Calculated properties

- zinc blende AlN doped with 83.3% Ga on the cation sites, fully relaxed, single Ga40Al8N48 SQS: HSE06 on r2SCAN+rVV10 geometries (remark: this method missed its lab check) calculated band gap (counting any defect levels) 3.43 eV
- La-substituted Al0.67Sc0.33N in the layered hexagonal phase, kept flat, with La at 16.7% cation-site occupancy, lattice-matched in plane to wurtzite (0001), biaxially strained by -2%, one SQS supercell (Al24Sc16La8N48): HSE06 on r2SCAN+rVV10 geometries (remark: this method missed its lab check) calculated band gap (counting any defect levels) 2.54 eV
- cerium-doped Hf0.5Zr0.5O2 in the polar Pca2_1 phase, Ce on 12.5% of cation sites, (111) film, equibiaxial strain -2%, one SQS realization, cell contents Hf14Zr14Ce4O64: HSE06 on r2SCAN+rVV10 geometries (remark: not checked against measurements) calculated band gap (counting any defect levels) 3.98 eV
- sphalerite-type AlN with Zr occupying 12.5% of the cation sublattice and compensating vacancies occupying 4.17% of it, fully relaxed, single Al40Zr6N48 SQS: DFT-LDA (remark: the same calculation in HSE06 missed its lab check) calculated band gap (counting any defect levels) 1.63 eV